Computed values

[DFT (r2SCAN)] AuSrBaSi3 (Fmmm): intensity reflection coefficient at 450 nm = 41 %, intensity reflection coefficient at 550 nm = 42 %, intensity reflection coefficient at 633 nm = 41 %, intensity reflection coefficient at 650 nm = 40 %
[r2SCAN+rVV10] Ru2Te3Se (Pm): intensity reflection coefficient at 450 nm = 47 %, intensity reflection coefficient at 550 nm = 47 %, intensity reflection coefficient at 633 nm = 48 %, intensity reflection coefficient at 650 nm = 49 %
[DFT (r2SCAN)] Zr2Sc7 (P-31m): intensity reflection coefficient at 450 nm = 49 %, intensity reflection coefficient at 550 nm = 52 %, intensity reflection coefficient at 633 nm = 52 %, intensity reflection coefficient at 650 nm = 53 %
[DFT (r2SCAN)] Y6Al2C (Fm-3m): intensity reflection coefficient at 450 nm = 50 %, intensity reflection coefficient at 550 nm = 47 %, intensity reflection coefficient at 633 nm = 53 %, intensity reflection coefficient at 650 nm = 55 %
[DFT (r2SCAN)] RhV6Si (Pm-3): intensity reflection coefficient at 450 nm = 61 %, intensity reflection coefficient at 550 nm = 67 %, intensity reflection coefficient at 633 nm = 69 %, intensity reflection coefficient at 650 nm = 70 %
[DFT (r2SCAN)] YPdAuSi2 (I-4m2): intensity reflection coefficient at 450 nm = 42 %, intensity reflection coefficient at 550 nm = 46 %, intensity reflection coefficient at 633 nm = 51 %, intensity reflection coefficient at 650 nm = 51 %
[DFT (r2SCAN)] NiTe (R3m): intensity reflection coefficient at 450 nm = 46 %, intensity reflection coefficient at 550 nm = 57 %, intensity reflection coefficient at 633 nm = 62 %, intensity reflection coefficient at 650 nm = 63 %
[DFT (r2SCAN)] Au3SrSi2 (C2/m): intensity reflection coefficient at 450 nm = 50 %, intensity reflection coefficient at 550 nm = 52 %, intensity reflection coefficient at 633 nm = 57 %, intensity reflection coefficient at 650 nm = 58 %
[DFT (r2SCAN)] In2TiHf (P4/mmm): intensity reflection coefficient at 450 nm = 46 %, intensity reflection coefficient at 550 nm = 46 %, intensity reflection coefficient at 633 nm = 48 %, intensity reflection coefficient at 650 nm = 48 %
[DFT (r2SCAN)] Ca6Ag5Al (Immm): intensity reflection coefficient at 450 nm = 44 %, intensity reflection coefficient at 550 nm = 53 %, intensity reflection coefficient at 633 nm = 59 %, intensity reflection coefficient at 650 nm = 61 %
[DFT (r2SCAN)] Cu6HfSc (Pmm2): intensity reflection coefficient at 450 nm = 48 %, intensity reflection coefficient at 550 nm = 50 %, intensity reflection coefficient at 633 nm = 54 %, intensity reflection coefficient at 650 nm = 55 %
[DFT (r2SCAN)] Sc3Ni2 (R-3): intensity reflection coefficient at 450 nm = 49 %, intensity reflection coefficient at 550 nm = 54 %, intensity reflection coefficient at 633 nm = 56 %, intensity reflection coefficient at 650 nm = 56 %